First-principles data

Calculations on an O atom (bonded to 1 Ga and 3 Zn; 3.54 Å from the defect) at an O vacancy holding two H (charge +2; as one H on metal and a hydroxyl; the missing O was bonded to 1 Ga and 3 Zn; nearest metals Ga at 1.7 Å, Zn at 2.3 Å, Zn at 2.8 Å, Zn at 3.0 Å and Zn at 3.4 Å) in amorphous oxide of Ga and Zn in the atomic ratio 1:2 with LAK on r2SCAN geometries (remark: such values missed their lab check; a learned potential made the glass) yield a ¹⁷O quadrupolar coupling constant C_Q of -2.70 MHz.

With r2SCAN meta-GGA, we obtain for an O atom (bonded to 2 In and 2 Ga; 2.31 Å from the defect) at interstitial H (charge +1; as a hydroxyl; nearest metals In at 2.5 Å, In at 2.5 Å, Ga at 2.5 Å, Ga at 2.5 Å and In at 2.9 Å) in a-InGaZnO (In:Ga:Zn = 2:1:1) (remark: such values missed their lab check; a learned potential made the glass) a ¹⁷O quadrupolar coupling constant C_Q of -3.14 MHz and an electric-field-gradient (EFG) asymmetry η of 0.68.

Calculations on an O atom (bonded to 3 Zn at 1.85 to 1.88 Å) in amorphous oxide of Ga and Zn in the atomic ratio 1:5 (quenched sample no. 3, free of defects) with r2SCAN meta-GGA (remark: such values missed their lab check; a learned potential made the glass) yield a ¹⁷O quadrupolar coupling constant C_Q of 4.81 MHz and an electric-field-gradient (EFG) asymmetry η of 0.41.

Calculations on an O atom (bonded to 3 Ga; 3.15 Å from the defect) at interstitial H (charge -1; as H on metal; nearest metals Ga at 1.5 Å, Zn at 2.2 Å, Ga at 2.7 Å, Ga at 3.2 Å and Zn at 3.7 Å) in amorphous oxide of Ga and Zn in the atomic ratio 2:1 with r2SCAN meta-GGA (remark: such values missed their lab check; a learned potential made the glass; usually not the lowest form at this charge) yield a ¹⁷O quadrupolar coupling constant C_Q of 5.91 MHz and an electric-field-gradient (EFG) asymmetry η of 0.11.

Calculations on an O atom (bonded to 3 In and 1 Ga; 3.01 Å from the defect) at two interstitial H from a split H2 (charge 0; as one H on metal and a hydroxyl; the metals nearest to either H are In at 1.7 Å, Ga at 2.5 Å, In at 2.7 Å, In at 2.8 Å and In at 3.0 Å) in amorphous oxide of In and Ga in the atomic ratio 2:1 with HSE06 on r2SCAN geometries (remark: such values missed their lab check; a learned potential made the glass) yield a ¹⁷O quadrupolar coupling constant C_Q of 2.46 MHz.

Calculations on an O atom (bonded to 2 In and 2 Zn; 2.87 Å from the defect) at an O vacancy holding one H (charge -1; as H on metal; the missing O was bonded to 3 In; nearest metals In at 1.9 Å, In at 2.0 Å, In at 2.7 Å, Zn at 3.0 Å and Zn at 3.1 Å) in amorphous oxide of In and Zn in the atomic ratio 2:1 with HSE06 on r2SCAN geometries (remark: such values missed their lab check; a learned potential made the glass; it may ionize in a larger cell; metals trap two of the electrons, and in HSE06 such forms are almost never as stable as charge +1) yield a ¹⁷O quadrupolar coupling constant C_Q of 3.43 MHz.

With r2SCAN meta-GGA, we obtain for an O atom (bonded to 3 In and 1 Zn; 3.08 Å from the defect) at an O vacancy holding two H (charge 0; as two H on metals; the missing O was bonded to 3 In and 1 Zn; nearest metals In at 1.7 Å, Zn at 2.3 Å, In at 2.4 Å, In at 2.7 Å and In at 3.6 Å) in amorphous In-Zn oxide (In:Zn = 1:3) (remark: such values missed their lab check; a learned potential made the glass) a ¹⁷O quadrupolar coupling constant C_Q of -1.87 MHz and an electric-field-gradient (EFG) asymmetry η of 0.28.

Calculations on an O atom (bonded to 3 Ga; 3.00 Å from the defect) at an O vacancy holding two H (charge 0; as two H on metals; the missing O was bonded to 1 In and 2 Ga; nearest metals Ga at 2.0 Å, In at 2.0 Å, Ga at 2.4 Å, Ga at 3.0 Å and Ga at 3.2 Å) in amorphous oxide of In and Ga in the atomic ratio 1:5 with HSE06 on r2SCAN geometries (remark: such values missed their lab check; a learned potential made the glass) yield a ¹⁷O quadrupolar coupling constant C_Q of 5.59 MHz.